Within r²SCAN + spin-orbit coupling, HfSnSi2O7 in C2 is found to have a VB spin splitting of 0.00 meV, a conduction-band spin splitting of 2 meV and a spin-splitting coefficient α for conduction electrons of 0.08 eV Å.
monoclinic ZrIn₂I₄Cl₂ in C2/m was studied in r²SCAN + spin-orbit coupling, where its VB spin splitting equals 0.00 meV, its valence-band linear Rashba/Dresselhaus spin-splitting coefficient equals 0.00 eV Å, its conduction-band spin splitting equals 0.00 meV and its spin-splitting coefficient α for conduction electrons equals 0.00 eV Å.
SrHgCd2F8 in Pmmm was studied in r²SCAN + spin-orbit coupling, where its VB spin splitting equals 0.00 meV, its valence-band linear Rashba/Dresselhaus spin-splitting coefficient equals 0.00 eV Å, its conduction-band spin splitting equals 0.00 meV and its spin-splitting coefficient α for conduction electrons equals 0.00 eV Å.
rhombohedral SnIn₂SrO₆ in R3 was studied in r²SCAN + spin-orbit coupling, where its VB spin splitting equals 11 meV and its conduction-band spin splitting equals 0.00 meV.
monoclinic RbSbSiS₄ in P2₁/m was studied in r²SCAN + spin-orbit coupling, where its VB spin splitting equals 0.00 meV, its valence-band linear Rashba/Dresselhaus spin-splitting coefficient equals 0.00 eV Å, its conduction-band spin splitting equals 0.00 meV and its spin-splitting coefficient α for conduction electrons equals 0.00 eV Å.
Within r²SCAN + spin-orbit coupling, tetragonal Sc₂SrRa₂O₆ in I4/mmm is found to have a VB spin splitting of 0.00 meV, a valence-band linear Rashba/Dresselhaus spin-splitting coefficient of 0.00 eV Å, a conduction-band spin splitting of 0.00 meV and a spin-splitting coefficient α for conduction electrons of 0.00 eV Å.
tetragonal SrRbCsI₄ in I4mm was studied in r²SCAN + spin-orbit coupling, where its VB spin splitting equals 0.00 meV and its conduction-band spin splitting equals 0.00 meV.
orthorhombic Tl₄RbBr₂Cl₃ in Immm was studied in r²SCAN + spin-orbit coupling, where its VB spin splitting equals 0.00 meV, its valence-band linear Rashba/Dresselhaus spin-splitting coefficient equals 0.00 eV Å, its conduction-band spin splitting equals 0.00 meV and its spin-splitting coefficient α for conduction electrons equals 0.00 eV Å.
orthorhombic TaYON₂ in Pnma was studied in r²SCAN + spin-orbit coupling, where its VB spin splitting equals 0.00 meV, its valence-band linear Rashba/Dresselhaus spin-splitting coefficient equals 0.00 eV Å, its spin-orbit split-off energy of the conduction band equals 0.19 eV, its conduction-band spin splitting equals 0.00 meV and its spin-splitting coefficient α for conduction electrons equals 0.00 eV Å.
monoclinic ZnLiCsCl₄ in P2₁/m was studied in r²SCAN + spin-orbit coupling, where its VB spin splitting equals 0.00 meV, its valence-band linear Rashba/Dresselhaus spin-splitting coefficient equals 0.00 eV Å, its conduction-band spin splitting equals 0.00 meV and its spin-splitting coefficient α for conduction electrons equals 0.00 eV Å.
InNaGe₂O₆ pyroxene was studied in r²SCAN + spin-orbit coupling, where its VB spin splitting equals 0.00 meV, its valence-band linear Rashba/Dresselhaus spin-splitting coefficient equals 0.00 eV Å, its conduction-band spin splitting equals 0.00 meV and its spin-splitting coefficient α for conduction electrons equals 0.00 eV Å.
monoclinic C₇H₃KN₂O₆ in C2/c was studied in r²SCAN + spin-orbit coupling, where its VB spin splitting equals 0.00 meV, its valence-band linear Rashba/Dresselhaus spin-splitting coefficient equals 0.00 eV Å, its conduction-band spin splitting equals 0.00 meV and its spin-splitting coefficient α for conduction electrons equals 0.00 eV Å.